Calculated properties

In-Ga-Zn oxide (amorphous, 2:1:3 metal atomic ratio), In atom (bonded to 6 O; 3.38 Å from the defect) at an O vacancy holding two H (charge +2; as one H on metal and a hydroxyl; the missing O was bonded to 3 In and 1 Zn; nearest metals In at 2.0 Å, Zn at 2.3 Å, In at 2.4 Å, In at 2.8 Å and Zn at 2.8 Å) | r²SCAN (remark: such values missed their lab check, which had only other elements; a learned potential made the glass) | QCC C_Q for In-115 -232 MHz | EFG asymmetry parameter η 0.42
amorphous In-Ga oxide (In:Ga = 1:2), In atom (bonded to 6 O at 2.02 to 2.50 Å), defect-free, quenched sample 7 | HSE06 on r²SCAN geometries (remark: such values missed their lab check, which had only other elements; a learned potential made the glass) | QCC C_Q for In-115 301 MHz
amorphous indium-zinc oxide (5:1 In:Zn), In atom (bonded to 6 O; to 5 O without the defect; 2.77 Å from the defect) at interstitial H (charge -1; as a hydroxyl; nearest metals Zn at 2.6 Å, In at 2.6 Å, In at 2.7 Å, In at 2.8 Å and In at 2.8 Å) | HSE06 on r²SCAN geometries (remark: such values missed their lab check, which had only other elements; a learned potential made the glass; it may ionize in a larger cell; metals trap two of the electrons, and in HSE06 such forms are almost never as stable as charge +1; includes a lasting rearrangement of the glass) | QCC C_Q for In-115 217 MHz
In2O3 in the amorphous phase, In atom (bonded to 5 O; 3.86 Å from the defect) at an O vacancy holding one H (charge +1; as H on metal; the missing O was bonded to 4 In; nearest metals In at 2.2 Å, In at 2.3 Å, In at 2.3 Å, In at 2.6 Å and In at 3.9 Å) | r²SCAN (remark: such values missed their lab check, which had only other elements; a learned potential made the glass) | QCC C_Q for In-115 -195 MHz | EFG asymmetry parameter η 0.45
amorphous indium-gallium oxide (2:1 In:Ga), In atom (bonded to 5 O; 3.61 Å from the defect) at an O vacancy (charge 0; the missing O was bonded to 1 In and 2 Ga; nearest metals In at 1.8 Å, Ga at 1.8 Å, Ga at 2.7 Å, Ga at 3.0 Å and In at 3.6 Å) | r²SCAN (remark: such values missed their lab check, which had only other elements; a learned potential made the glass; the structure isn't a minimum in HSE06; it may ionize in a larger cell) | QCC C_Q for In-115 -322 MHz | EFG asymmetry parameter η 0.89
amorphous indium-gallium oxide (3:1 In:Ga), In atom (bonded to 5 O and 1 H; to 6 O without the defect; 2.22 Å from the defect) at an O vacancy holding two H (charge +2; as one H on metal and a hydroxyl; the missing O was bonded to 4 In; nearest metals In at 2.2 Å, In at 2.2 Å, In at 2.2 Å, In at 2.7 Å and In at 3.8 Å) | LAK on r²SCAN geometries (remark: such values missed their lab check, which had only other elements; a learned potential made the glass; the sign means little, as η is near 1) | QCC C_Q for In-115 141 MHz
amorphous indium-zinc oxide (1:1 In:Zn), In atom (bonded to 6 O at 2.10 to 2.35 Å), no defects, quench #5 | r²SCAN (remark: such values missed their lab check, which had only other elements; a learned potential made the glass) | QCC C_Q for In-115 153 MHz | EFG asymmetry parameter η 0.43
In-Ga-Zn oxide (amorphous, 10:1:1 metal atomic ratio), In atom (bonded to 6 O at 2.10 to 2.32 Å), no defects, quench #6 | HSE06 on r²SCAN geometries (remark: such values missed their lab check, which had only other elements; a learned potential made the glass) | QCC C_Q for In-115 223 MHz
amorphous indium-zinc oxide (2:1 In:Zn), In atom (with a share of the trapped electrons; neighbours O at 2.11, 2.12, 2.18 and 2.28 Å; nearest metal Zn at 3.07 Å; 2.79 Å from the defect) at interstitial H (charge -1; as a hydroxyl; nearest metals Zn at 2.4 Å, Zn at 2.7 Å, Zn at 2.7 Å, In at 2.8 Å and In at 2.9 Å) | HSE06 on r²SCAN geometries (remark: such values missed their lab check, which had only other elements; a learned potential made the glass; it may ionize in a larger cell; metals trap two of the electrons, and in HSE06 such forms are almost never as stable as charge +1; includes a lasting rearrangement of the glass) | QCC C_Q for In-115 192 MHz | EFG asymmetry parameter η 0.57
In-Ga-Zn oxide (amorphous, 3:2:1 metal atomic ratio), In atom (bonded to 5 O; to 6 O without the defect; 3.79 Å from the defect) at an O vacancy holding two H (charge 0; as two H on metals; the missing O was bonded to 2 In and 2 Ga; nearest metals Ga at 1.6 Å, Ga at 1.9 Å, In at 2.9 Å, In at 3.4 Å and In at 3.5 Å) | LAK on r²SCAN geometries (remark: such values missed their lab check, which had only other elements; a learned potential made the glass; includes a lasting rearrangement of the glass) | QCC C_Q for In-115 255 MHz
amorphous indium-gallium oxide (1:1 In:Ga), In atom (bonded to 5 O at 2.08 to 2.26 Å) (the higher in coupling of 2 such), no defects, quench #8 | HSE06 on r²SCAN geometries (remark: such values missed their lab check, which had only other elements; a learned potential made the glass) | QCC C_Q for In-115 253 MHz
In-Ga-Zn oxide (amorphous, 2:3:1 metal atomic ratio), In atom (bonded to 6 O; 2.96 Å from the defect) at an O vacancy (charge +2; the missing O was bonded to 1 In and 2 Ga; nearest metals Ga at 1.9 Å, Ga at 2.3 Å, In at 2.5 Å, In at 3.0 Å and Ga at 3.2 Å) | r²SCAN (remark: such values missed their lab check, which had only other elements; a learned potential made the glass) | QCC C_Q for In-115 -188 MHz | EFG asymmetry parameter η 0.85
In-Ga-Zn oxide (amorphous, 3:1:1 metal atomic ratio), In atom (bonded to 6 O at 2.06 to 2.46 Å), no defects, quench #6 | r²SCAN (remark: such values missed their lab check, which had only other elements; a learned potential made the glass) | QCC C_Q for In-115 -252 MHz | EFG asymmetry parameter η 0.85
amorphous indium-gallium oxide (1:5 In:Ga), In atom (bonded to 6 O; 3.60 Å from the defect) at interstitial H (charge -1; as H on metal; nearest metals Ga at 1.5 Å, In at 2.3 Å, Ga at 2.3 Å, Ga at 3.5 Å and Ga at 3.5 Å) | HSE06 on r²SCAN geometries (remark: such values missed their lab check, which had only other elements; a learned potential made the glass; usually not the lowest form at this charge; includes a lasting rearrangement of the glass) | QCC C_Q for In-115 265 MHz
In-Ga-Zn oxide (amorphous, 4:1:1 metal atomic ratio), In atom (bonded to 5 O at 2.05 to 2.19 Å) (the higher in coupling of 2 such), no defects, quench #5 | HSE06 on r²SCAN geometries (remark: such values missed their lab check, which had only other elements; a learned potential made the glass) | QCC C_Q for In-115 261 MHz
amorphous In-Zn oxide (In:Zn = 1:2), In atom (bonded to 5 O at 2.06 to 2.33 Å), defect-free, quenched sample 5 | HSE06 on r²SCAN geometries (remark: such values missed their lab check, which had only other elements; a learned potential made the glass) | QCC C_Q for In-115 -294 MHz